DFT results

crystal, symmetry, method, remark, result
Y(NO3)3, P21/c, r²SCAN+rVV10, -, effective electron mass in the b direction 2.5 m₀; electron effective mass in a direction tilted 2 degrees from the c axis 3.3 m₀; effective mass of conduction electrons along a direction inclined 2° to the reciprocal lattice vector a* 18 m₀
MoNa3O3F3, "R3, no. 146", DFT (r2SCAN), -, main component V_zz of the EFG tensor at Mo 8.37 ×10²¹ V/m²; asymmetry parameter of the electric field gradient at Mo 0.00; magnitude of the Mo quadrupole coupling constant 4.45 MHz; position of the highest-frequency peak in the molybdenum NQR spectrum 1.34 MHz; main component V_zz of the EFG tensor at O 1.91 ×10²¹ V/m²; asymmetry parameter of the electric field gradient at O 0.48
Al5Mg7Ca, "Imm2, no. 44", DFT (r2SCAN), -, elastic constant C11 95.2 GPa; elastic constant C12 35.0 GPa; elastic constant C13 28.8 GPa; elastic constant C22 97.6 GPa; elastic constant C23 22.5 GPa; elastic constant C33 98.2 GPa
ZnNi2Sc2, "Immm, no. 71", DFT (r2SCAN), -, color coordinate L* 76; a* value 0.00; CIELAB b* 0.00; C* 0.00
OsK2RbO4, "I-4m2, no. 119", DFT (r2SCAN), -, abs(m_spin) on Os (SOC) 0.32 μ_B
BaAg2GeSe2S2, C2, r²SCAN with spin–orbit coupling, -, valence-band spin splitting 0.00 meV; valence-band linear Rashba/Dresselhaus spin-splitting coefficient 0.06 eV Å; energy separation of the spin-split conduction bands 0.00 meV
Zn2Zr3, "P4/mmm, no. 123", DFT (r2SCAN), -, reflectivity at 450 nm 54 %; reflectivity at 550 nm 55 %; reflectivity at 633 nm 55 %; reflectivity at 650 nm 54 %
InAu3Ca4, "Pmmm, no. 47", DFT (r2SCAN), -, Fermi-level DOS projected onto Ca 3d orbitals (per eV per Ca atom) 0.38; Fermi-level DOS projected onto Au 5d orbitals (per eV per Au atom) 0.039; Fermi-level DOS projected onto In 5s orbitals (per eV per In atom) 0.038; Fermi-level DOS projected onto In 5p orbitals (per eV per In atom) 0.62
RuZr3, "Immm, no. 71", DFT (r2SCAN), -, Zr–Ru nearest-neighbor distance 2.74 angstrom
CaAg2Bi2, P21/m, r²SCAN+rVV10, -, Ag–Bi nearest-neighbor distance 2.74 angstrom; shortest Ag–Ag distance 2.89 angstrom; Ca–Ag nearest-neighbor distance 3.23 angstrom
Ti4CBi2, "Pbam, no. 55", DFT (r2SCAN), -, Bi 6p orbital occupancy per atom 3.7; Bi 6p-band center vs. E_F (occupied states) -3.45 eV
YScAgZn, F-43m, DFT (r2SCAN), -, absorptive part of the interband relative permittivity at 3 eV 9.3; absorptive part of the interband relative permittivity at 5 eV 5.5
Au2Pd5V, "I4/mmm, no. 139", DFT (r2SCAN), "metallic, and in good metals electrons carry most of the heat", B/G ratio 3.08; v_l 4.37 km/s; speed of sound (transverse waves) 2.08 km/s; mean sound speed 2.34 km/s; characteristic Debye temperature Θ 280 K; theoretical minimum κ_L 0.77 W m⁻¹ K⁻¹
ScCu5Sn2, P4/mmm, DFT (r2SCAN), -, shear modulus G 35.2 GPa; elastic modulus (E) 95.6 GPa; Poisson's ratio σ 0.36; crystal density 8.13 g/cc; K 113 GPa; elastic anisotropy index Aᵁ 2.3
PI3, "P-31m, no. 162", hybrid DFT (HSE06), -, calculated E_gap 2.27 eV
CrMn2Tl3F9, "C2/m, no. 12", r²SCAN+U, -, electron band mass 0.49 m₀